Calculated properties

With r2SCAN+rVV10, we obtain for ScMo (Pm$\bar{3}$m, no. 221) a density of 6.31 g/cc, a signed distance to the hull of all other phases (positive above) of 443 meV/atom, a cohesive energy per atom of 4.66 eV atom⁻¹ and a DOS(E$_F$) of 1.39 per eV per atom.